Within HSE06, LiCaTiH6 [F-43m, #216] (lattice parameters set to LiSrTiH6 values) is found to have a largest local spin magnetic moment μ_spin of 0.744 μ_B.
MgCuZnO3 [Cm, #8] (pressurized to 8 GPa) was studied in GGA-PBEsol, where its largest local spin magnetic moment μ_spin equals 0.567 μ_B.